First-principles data

Task: estimate the HSE06 result for BeCu₂BrCl₃ [Cm, no. 8] ((010) in-plane biaxial strain of -2.4%).
Answer: calculated bandgap energy 3.88 eV